According to r2SCAN with a full core hole, an O atom (neighbours Ga at 1.83 Å (which has 4 O), Ga at 1.85 Å (4 O), Zn at 1.94 Å (4 O)) in low-density a-InGaZnO₄ (ρ = 5.24 g/cm³) (no defects, quench #6, broadening = 1 eV, energy calibrated to expt. ZnO peak) (remark: not checked against measurements; a learned potential made the glass) has a maximum cross section σ_max of the sole O K-edge absorption peak of 1.23 Mb.
At the r2SCAN with half a core hole level, an O atom (neighbours Ga at 1.87 Å (which has 4 O), Ga at 1.93 Å (4 O), Ga at 1.95 Å (5 O); 2.26 Å from the defect) at an O vacancy (charge 0; the missing O was bonded to 1 In and 2 Ga; nearest metals Ga at 1.6 Å, Ga at 2.1 Å, In at 2.2 Å, Ga at 3.0 Å and Ga at 3.3 Å) in a-InGaO (In:Ga = 1:5) (spectral broadening 1 eV, measured ZnO peak used as the energy calibration standard) (remark: not checked against measurements; a learned potential made the glass) shows an oxygen K-edge photoabsorption cross section at peak 1 of 3 of 1.28 Mb, an O K-edge XANES peak height (absolute cross section, 2nd of 3 peaks) of 0.85 Mb and an O K-edge XANES intensity at the top of peak 3 of 3 (as a cross section) of 0.91 Mb.
At the r2SCAN with half a core hole level, an O atom (neighbours Ga at 1.89 Å (which has 5 O), In at 2.07 Å (5 O), In at 2.13 Å (6 O)) in In-Ga-Zn oxide (amorphous, 2:1:3 metal atomic ratio) (no defects, quench #4, broadening = 1 eV, energy calibrated to expt. ZnO peak) (remark: not checked against measurements; a learned potential made the glass) shows an oxygen K-edge photoabsorption cross section at peak 1 of 2 of 1.15 Mb and an O K-edge XANES peak height (absolute cross section, 2nd of 2 peaks) of 0.91 Mb.
At the r2SCAN with a full core hole level, an O atom (neighbours In at 2.07 Å (which has 5 O), In at 2.19 Å (6 O), In at 2.29 Å (6 O), In at 2.40 Å (6 O)) in a-InZnO (In:Zn = 2:1) (no defects, quench #5, broadening = 1 eV, energy calibrated to expt. ZnO peak) (remark: not checked against measurements; a learned potential made the glass) shows an oxygen K-edge photoabsorption cross section at peak 1 of 2 of 0.76 Mb and an O K-edge XANES peak height (absolute cross section, 2nd of 2 peaks) of 0.96 Mb.
At the r2SCAN with a full core hole level, an O atom (of a hydroxyl; neighbours Ga at 1.88 Å (which has 4 O), Ga at 1.90 Å (4 O); H at 1.003 Å; 1.0 Å from the defect) at interstitial H (charge +1; as a hydroxyl; nearest metals Ga at 2.4 Å, Ga at 2.5 Å, Zn at 2.8 Å, Zn at 2.8 Å and Ga at 3.0 Å) in amorphous Ga-Zn oxide (Ga:Zn = 1:1) (1 eV broadening, energy scale calibrated to ZnO's measured peak) (remark: not checked against measurements; a learned potential made the glass) shows a maximum cross section σ_max of the sole O K-edge absorption peak of 1.44 Mb.
At the LAK with a full core hole on r2SCAN geometries level, an O atom (neighbours Zn at 1.99 Å (which has 4 O), In at 2.14 Å (6 O), In at 2.17 Å (6 O), In at 2.17 Å (5 O)) in a-InZnO (In:Zn = 1:2) (no defects, quench #1, broadening = 1 eV, energy calibrated to expt. ZnO peak) (remark: not checked against measurements; a learned potential made the glass) shows an oxygen K-edge photoabsorption cross section at peak 1 of 2 of 1.03 Mb and an O K-edge XANES peak height (absolute cross section, 2nd of 2 peaks) of 0.67 Mb.